Calculated properties

With LAK on r²SCAN geometries, we obtain for a Ga atom (bonded to 5 O; to 4 O without the defect; 3.47 Å from the defect) at an O vacancy holding one H (charge -1; as H on metal; the missing O was bonded to 1 Ga and 2 Zn; nearest metals Zn at 1.3 Å, Zn at 1.6 Å, Ga at 1.7 Å, In at 3.1 Å and Zn at 3.5 Å) in low-density amorphous InGaZnO₄ (5.24 g/cm³) (remark: such values missed their lab check; a learned potential made the glass; metals trap two of the electrons, and in HSE06 such forms are almost never as stable as charge +1) a nuclear quadrupole coupling constant C_Q of ⁷¹Ga of -19.9 MHz.